{"compound": "YbNi2P2", "space_group": "I4/mmm", "system": "(100) surface, 9.6 Å film", "method": "r²SCAN", "work function [eV]": 4.03}